First-principles data

Crystal  Symmetry  Theory  Cell volume per atom [Å^3/atom]
CeHo₂K₂S₆  C2/m  r2SCAN+rVV10  27.7
CaKO₄P  Pnma  DFT (r2SCAN)  12.9
K3CrPu2S6  C2/m  DFT (r2SCAN)  25.1
Fe₂Rh₃  I4/mmm  DFT (r2SCAN)  13.7
BaAg3Al  Cmcm  DFT (r2SCAN)  23.1
LaRbS₄Si  Pnma  r2SCAN+rVV10  26.4
BaSnTe₄Tl₂  I4̄2m  r2SCAN+rVV10  35.1
Pd₄Y₃Zn₄  Immm  DFT (r2SCAN)  18.8
BrHIPu  R3m  r2SCAN+rVV10  25.6
FeCoIr  I4mm  DFT (r2SCAN)  12.6
Ba₅Br₂O₉Os₂  P6₃/mmc  DFT (r2SCAN)  21.4
Cu₂F₆In  C2/m  DFT (r2SCAN)  12.8
AlCu₆Ge  Pmm2  DFT (r2SCAN)  12.2
Cu₃Mn₃Te₈  R3̄m  DFT (r2SCAN)  25.2
AgCa₃Ga₃Ge₂  P6̄2m  DFT (r2SCAN)  21.0
Cs₆OsP₄  P6₃mc  r2SCAN+rVV10  38.3